With r2SCAN+rVV10, we obtain for a surface Hf atom (bonded to 5 O, and to F of the adsorbate; 0.9 Å below the adsorbate-free surface's top heavy atom; one of 2 alike) beside reacted XeF2 (split into Xe (on Hf) and 2 × F (on Hf)) on clean monoclinic HfO2(001) slab (coverage 0.95 per nm²) (remark: the surface is metastable, as it has a lower form; other products may be lower) a smallest bond length d(Hf–O) of 1.98 Å, a maximum Hf–O bond length of 2.25 Å and a surface–adsorbate Hf–F bond length of 2.16 Å.